PET-MAD-S 1.6 (machine-learned potential) gives vacancy-ordered double perovskite cesium hexachlorostannate(IV) (No. 225) a bulk modulus of 12 GPa.
GFN1-xTB (tight binding) gives CoNi$_{3}$Si$_{8}$ (No. 65) ((001) in-plane biaxial strain of +2%) an energy relative to the unstrained cell of 3.665 meV/atom and a mean in-plane stress, positive in tension of 2.096 GPa.
PBEsol predicts that InCuOTe (Pmm2) has a density of 6.553 g/cm³, a mean distance to the nearest neighbour of 2.236 Å, a lattice constant a of 3.806 Å, a lattice constant b of 4.008 Å, a lattice constant c of 5.349 Å and a mean distance from the In site to its 2 nearest neighbours of 2.137 Å.
PBEsol predicts that monoclinic RhBi$_{2}$ (under biaxial strain of +3% in the (001) plane, other dimensions fixed) has a density of states within about 0.4 eV of the Fermi level of 0.420 states/eV per atom, an energy relative to the unstrained cell of 29.54 meV/atom and a mean in-plane stress, positive in tension of 6.091 GPa.
optB88-vdW gives HfZr$_{2}$N$_{3}$ (No. 71) ((100) in-plane biaxial strain of +2%) a density of states within about 0.2 eV of the Fermi level of 0.328 states/eV per atom.
PBEsol gives ScIn3N4 (Cm) (+1.6% biaxial strain in the (001) plane) a volume of 15.4 Å³ per atom.
PBE predicts that Tm$_{3}$FeB$_{5}$C$_{2}$ (No. 63) has a formation energy of -0.42 eV per atom.
PBEsol gives α-sodium iridate (uniaxial strain ε = -1.2% along [010]) a volume of 11.2 Å³ per atom.